Computed values

According to DFT-r2SCAN, Na4Ge2Si3O12 [R-3c, #167] has an atomic volume of 11.0 Å3/atom. According to DFT-r2SCAN, HgGa2O4 [Fd-3m] has a formation energy from the elements of -1.56 eV/atom. According to revTPSS, AlCr8Ta3 [P3m1, #156] has a magnetic moment of 0.00 μB per atom. At the DFT-r2SCAN level, the (111) facet of W2Si [I4/mcm, #140] shows a γ_surf of 2.77 J m⁻². According to RPA, on RPBE's structures, the (100) facet of Pd8Ge2As [C2/m, #12] has an adsorption energy ΔE_ads of H at the random-phase approximation (RPA) level of -0.46 eV, a CO adsorption energy E_ads calculated within the random-phase approximation (RPA) of -1.04 eV and an E_ads(H) − E_ads(CO) (RPA) of 0.58 eV. At the DFT-HSE06 level, Zn2TeS [Cm] shows a calculated band gap of 2.11 eV. Experimentally, ZnS0.5Te0.5 (alloy) has a band gap of 2.36 eV. According to HSE06 with spin-orbit coupling where it matters, at 300 K, SnHgAg2Te2Se2 [C2, #5] (carriers: holes) has a HSE06 density-of-states hole mass m_dh of 0.39 m_e. According to derived from HSE06, and from the study of doping limits (r2SCAN, against HSE06's band edges), Ag2BeSiS4 [I-4] has a width of the Fermi-level window between the doping limits of 1.52 eV. According to r2SCAN+rVV10, Sc3Bi2Te [C2/m] has a formation energy from the elements of -1.02 eV/atom. At the DFT-HSE06 level, V3LaO9 [P21/m, #11] shows a calculated direct gap E_g^dir of 4.22 eV and a calculated fundamental gap including spin–orbit effects of 4.20 eV. According to DFT-r2SCAN, a V_{O}^{×} center in raspite-type lead tungstate (O-rich) has an energy of formation of 5.08 eV. At the DFT-r2SCAN level, RuLaCaNaO6 [Pc, #7] shows a volumetric mass density of 5.18 g/cm³, a ΔE vs. competing phases of 28 meV/atom, a cohesive energy (E_coh) of 5.37 eV/atom and a density of states at the Fermi energy of 0.29 per eV per atom. At the DFT-r2SCAN level, the (010) facet of Ta3Dy2Ge4 [Pnma, #62] shows a vacuum work function of 4.41 eV. At the r2SCAN+rVV10 level, NbTeSe [P21/m] shows a shear modulus G of 25 GPa and a modulus of elasticity in tension of 63 GPa. At the DFT-r2SCAN level, MoNi8 [I4/mmm] shows a largest site-resolved magnetic moment of 0.35 Bohr magnetons, a saturation magnetisation μ_0M_s of 0.21 T, an abs((N_↑ − N_↓)/(N_↑ + N_↓)) at E_F of 53 % and a ferromagnetic stabilization energy relative to the lowest competing magnetic order of 10 meV per magnetic atom. At the band alignment (HSE06, as a correction to r2SCAN+rVV10) level, the (100) facet of MgKP [P4/nmm, #129] (against: water) (remark: about 0.5 eV more on a face of like energy) shows a height of the HSE06 conduction band edge above the water reduction level at pH 7 of 2.95 eV. At the DFT-HSE06 level, V4Ni2O9 [Cc, #9] shows a formation energy from the elements of -2.34 eV/atom. According to DFT-HSE06, columbite manganese niobate has a largest site-resolved magnetic moment of 4.24 Bohr magnetons, a saturation magnetisation μ_0M_s of 0.00 T and a ferromagnetic stabilization energy relative to the lowest competing magnetic order of -4 meV per magnetic atom. According to r2SCAN (on a learned potential's structures, which DFT didn't relax again where its forces were small, with any size correction from that potential's own relaxations), Sr2ZnWO6 (strontium zinc tungstate) [P21/c, #14] has an activation barrier for interstitial hydrogen migration in three dimensions of 0.58 eV. At the DFT-r2SCAN level, Ag3Mg9Sr [C2/m, #12] shows a formation energy from the elements of -0.13 eV/atom. According to r2SCANh, MnAu8Sc7S16 [C2/m] has a formation energy from the elements of -1.33 eV/atom. According to r2SCAN+rVV10, In6Se7 [P21/m] has a formation energy from the elements of -0.65 eV/atom. According to DFT-r2SCAN, GdMnO4 [I41/amd] has a surface V_O formation energy of 2.46 eV. At the DFT-r2SCAN level, the (210) facet of AlY [Pm-3m, #221] shows a γ_surf of 1.34 J m⁻². According to r2SCAN+rVV10, the (10-3) facet of Pt5S4 [P21/c, #14] has a vacuum work function of 5.44 eV. According to DFT-r2SCAN, AgTiF6 [P-1] has an elongation of the Wulff polyhedron of 1.11, a Wulff shape flatness of 1.3, a Wulff area fraction of the main facet family of 39 %, an area-weighted mean surface energy from the Wulff construction of 0.21 J m⁻², a formation energy of a 5 nm nanoparticle of -2.742 eV/atom and a sphericity (Wulff construction) of 0.817. At the DFT-r2SCAN level, Hf4CaSr23O32 [Cmmm, #65] shows a volumetric mass density of 5.27 g/cm³, a ΔE vs. competing phases of 29 meV/atom and a cohesive energy (E_coh) of 5.84 eV/atom. According to r2SCAN+rVV10, the (02-21) surface of Zr2Be17 [R-3m] has a γ_surf of 3.00 J m⁻². At the r2SCAN+rVV10, against HSE06's band edges level, an O_{i} center in InAsS3 [Cmc21, #36] shows an E_A − E_V of 1.21 eV and an energy separation between the deepest defect level and the nearest band edge of 0.28 eV. At the DFT-r2SCAN level, NdB6 (neodymium hexaboride) [Pm-3m, #221] shows a shear modulus G of 119 GPa and a modulus of elasticity in tension of 292 GPa. According to DFT-r2SCAN, the (121) facet of SnNi3 [Pmmn, #59] (no spin) has a vacuum work function of 4.71 eV. At the r2SCAN+U level, Pd2MnZn2O8 [C2/m, #12] shows a compression modulus of 151 GPa.